Computed values

According to r2SCAN+rVV10, the ligand transfer F* + SiH2Cl2 → Cl* + SiH2FCl, which hands Cl to a top Zn atom (originally bonded to 4 F and 1 O) on fluorinated wz-ZnO(10$\bar{1}$0), 11.9 F nm⁻² (surface unit cell of 1.34 nm²) (remark: the surface is metastable, as it has a lower form) has a new Cl–Zn bond length in the product of 2.29 angstrom.